r2SCAN run on YCo2B2 [#139], (001) face, nonmagnetic calculation finished: WF = 2.2 eV
r²SCAN+rVV10 run on Sc5Sb4Se [#87], (001) face finished: WF = 4.0 eV
r2SCAN run on Zr4GaN2 [#194], (20-21) face finished: WF = 3.5 eV
r2SCAN run on Sr2TaO4 [I4/mmm], (001) surface finished: WF = 2.6 eV